- palladium cobaltate delafossite: DFT-PBEsol second-order elastic constant C33 574 GPa, second-order elastic constant C44 61.5 GPa, second-order elastic constant C66 100 GPa
- CsCl-type cesium bromide in Pm-3m: r²SCANh volume 40 A^3/atom
- berthierite (FeSb2S4): r²SCANh (remark: in its own antiferromagnetic order) total magnetic moment per atom 0.0 μ_B/atom
- CsLu7S11 in Cmce: DFT-PBEsol formation enthalpy -2.0 eV per atom